Simulation summary

When gaseous MoBrCl4 is calculated with ωB97M-V//ωB97X-D3(BJ), the ground-state spin multiplicity is 2.
We ran ωB97M-V//ωB97X-D3(BJ) on gaseous Cu(CH3N(CH3)NH)(dmap) (dmap: 1-dimethylamino-2-propoxide) and found that its ground-state spin multiplicity is 2.
When gaseous Ni(Me-amd)(SiH3) (Me-amd: N,N'-dimethylacetamidinate) is calculated with ωB97M-V//ωB97X-D3(BJ), the ground-state spin multiplicity is 3.
When gaseous RuH(iPr-amd)(CO)2⁺ (cation of: dicarbonyl(N,N'-diisopropylacetamidinato)hydridoruthenium) is calculated with ωB97M-V//ωB97X-D3(BJ), the ground-state spin multiplicity is 2.
We ran ωB97M-V//ωB97X-D3(BJ) on gaseous Mo(CH3O)2Cl2 and found that its ground-state spin multiplicity is 3.
When gaseous CoCl2(thf)⁻ (in loosely held pieces, anion of: dichloro(tetrahydrofuran)cobalt) is calculated with ωB97M-V//ωB97X-D3(BJ), the ground-state spin multiplicity is 3.
When gaseous Co(cyclo[C(CHCH3)CHCHCHCH])(EtCp) is calculated with ωB97M-V//ωB97X-D3(BJ), the ground-state spin multiplicity is 3.
When gaseous Mo(SiH3O)(SiH3)Cl3 is calculated with ωB97M-V//ωB97X-D3(BJ), the ground-state spin multiplicity is 2.